Simulation summary

Ge2N2O in Cmc21, +0.75% uniaxial strain along [100]
functional: PET-MAD-S 1.6 (machine-learned potential)
energy relative to the unstrained cell: 0.396 meV/atom
uniaxial stress, positive in tension: 1.247 GPa

scheelite-type ZrGeO4, -1% biaxial strain in the (001) plane
functional: rigid-ion Morse (force field)
energy relative to the unstrained cell: 4.088 meV/atom
mean in-plane stress, positive in tension: -6.329 GPa

CoRh2Se4 in C2/m, +5.4% shear strain between [001] and [010]
functional: SevenNet-0 (machine-learned potential)
energy relative to the unstrained cell: 4.342 meV/atom
shear stress: 1.429 GPa

Ga5Al3Se5S3 in P3m1, +0.75% uniaxial strain along [1-100]
functional: r²SCAN+D3(BJ)
energy relative to the unstrained cell: 0.361 meV/atom
uniaxial stress, positive in tension: 0.754 GPa

Hf5Te4 in I4/m, +4.5% shear strain between [001] and [100]
functional: PET-OMAD-S (machine-learned potential)
energy relative to the unstrained cell: 8.277 meV/atom
shear stress: 2.498 GPa

Ag2PdO2 in Immm, +1% biaxial strain in the (010) plane
functional: PET-MAD-S 1.6 (machine-learned potential)
energy relative to the unstrained cell: 0.977 meV/atom
mean in-plane stress, positive in tension: 1.140 GPa

Na2CdBr4 in Cmmm, -1.5% uniaxial strain along [001]
functional: LDA
energy relative to the unstrained cell: 0.728 meV/atom
uniaxial stress, positive in tension: -0.554 GPa

Cu4Cd2SnSiS2Se6 in Cm, +3% uniaxial strain along [001]
functional: SevenNet-l3i5 (machine-learned potential)
energy relative to the unstrained cell: 3.279 meV/atom
uniaxial stress, positive in tension: 1.512 GPa

GaAlPAs in Pmm2, -1% biaxial strain in the (001) plane
functional: MS2
energy relative to the unstrained cell: 1.827 meV/atom
mean in-plane stress, positive in tension: -1.364 GPa

Mg3Cd3S4Se2 in P3m1, +3% biaxial strain in the (0001) plane, other dimensions held
functional: PET-OMat-S (machine-learned potential)
energy relative to the unstrained cell: 15.87 meV/atom
mean in-plane stress, positive in tension: 3.077 GPa

YPd5Al4 in P4/mmm, +1.5% uniaxial strain along [100]
functional: PBEsol
remark: doubtful: the k-mesh, or the interpolation on it, may be too coarse
energy relative to the unstrained cell: 1.174 meV/atom
uniaxial stress, positive in tension: 1.529 GPa

MgHg2S3 in Cc, +1.2% uniaxial strain along [010]
functional: PBEsol+D3(BJ)
energy relative to the unstrained cell: 0.396 meV/atom
uniaxial stress, positive in tension: 0.435 GPa